## GaN(10-10) (clean surface), C atom (bonded to H and 2 C, and to N of the surface) of intact adsorbed RuCp2, adsorbate coverage of 1.01 per nm²
r²SCAN ΔSCF on r²SCAN+rVV10 geometries results
remark: not checked against measurements; partly dissociated, with a bond stretched by over 18%
core-level C 1s binding-energy shift (relative to C bonded to H, 2 C and Ru in gaseous RuCp2): 0.49 eV
initial-state part of the C 1s shift (relative to C bonded to H, 2 C and Ru in gaseous RuCp2): 1.77 eV
final-state (screening) part of the C 1s shift (relative to C bonded to H, 2 C and Ru in gaseous RuCp2): -1.28 eV

## bare Ir(111) surface, C atom (in C3NiO3; bonded to O and Ni, and to Ir of the surface; one of 2 alike) of the adsorbed product of the step Ni(CO)4 → Ni(CO)3* + CO*, adsorbate coverage of 0.98 per nm²
PBEsol ΔSCF on r²SCAN+rVV10 geometries results
remark: not checked against measurements; the product may have lower forms
C 1s BE shift (adsorbate-free surface WF added, ref. C bound to O and Ni in Ni(CO)4 gas): -2.44 eV